## SiMe3(NMe2) adsorbed on fluorinated α-Al2O3(1-102), with 8.2 terminal F and 8.2 bridging F per nm², molecular adsorption, coverage 0.82 nm⁻²
r²SCAN+rVV10 results
remark: the surface is metastable, as it has a lower form; a bond of the surface opens
shortest N_ads–Al_surf bond distance: 1.89 Å
largest change in Si–N bond distance upon adsorption: 0.151 Å
largest change in C–N bond distance upon adsorption: 0.064 Å
largest change in Si–C bond distance upon adsorption: -0.020 Å

## NH adsorbed on the Al-terminated NiAl(100) surface
rev-vdW-DF2 results
smallest bond length between N of the adsorbate and Al of the surface: 1.92 Å
nitrogen–hydrogen bond length in the adsorbate: 1.03 Å